crystal, space group, method, result, experimental value
zinc-blende CdS, No. 216, Stillinger-Weber (force field), G_H 41.66 GPa; Hill-averaged Young's modulus 101.8 GPa; c11 108.0 GPa; c12 37.56 GPa; c44 46.58 GPa; ν_VRH 0.222, "CdS (P63mc): shear modulus = 15 GPa; CdS (hexagonal, P63mc): Young's modulus = 42 GPa (polycrystal, 293 K), Poisson's ratio = 0.38 (293 K, polycrystal average from single-crystal data)"
Sr2ZnN2, No. 139, PET-OMAD-S (machine-learned potential), G_H 37.05 GPa; Hill-averaged Young's modulus 94.56 GPa; maximum phonon frequency at Γ (simulation cell) 664.1 cm^-1; ν_VRH 0.276; polycrystalline longitudinal sound velocity 4.987 km/s; polycrystalline transverse sound velocity 2.773 km/s, -
Al4AsP3, No. 215, GFN1-xTB (tight binding), "G_H 35.77 GPa; Hill-averaged Young's modulus 91.62 GPa; maximum phonon frequency at Γ (simulation cell) 379.9 cm^-1; mixing energy relative to AlP and AlAs in the F-43m structure -21.69 meV atom⁻¹; ν_VRH 0.281; theoretical Vickers hardness (H_v, empirical model) 5.401 GPa", -
WSi3C4, No. 156, PET-OMAD-S (machine-learned potential), G_H 111.3 GPa; Hill-averaged Young's modulus 285.7 GPa; c11 388.6 GPa; c12 122.2 GPa; c13 122.4 GPa; c33 478.6 GPa, -